Simulation summary

Ag2InGaGeO6 [No. 5] was studied in Hartree-Fock (remark: doubtful: it includes the strain energy of another functional's geometry), where its Ag2In2GeO6–Ag2Ga2GeO6 mixing energy (C2/m endmembers as reference) equals 18.54 meV atom⁻¹.